Calculated properties

| compound | case | theory | remark | C_Q (e²qQ/h) of ¹⁷O [MHz] |
|---|---|---|---|---|
| a-InGaZnO₄ (low density, 4.75 g/cc) | O atom (bonded to 2 In and 1 Ga; to 2 In and 1 Zn without the defect; 2.35 Å from the defect) at an O vacancy holding one H (charge +1; as H on metal; the missing O was bonded to 2 In and 1 Ga; nearest metals Ga at 1.9 Å, In at 2.4 Å, In at 2.9 Å, Zn at 3.3 Å and Zn at 4.0 Å) | HSE06 on r2SCAN geometries | such values missed their lab check; a learned potential made the glass | 5.99 |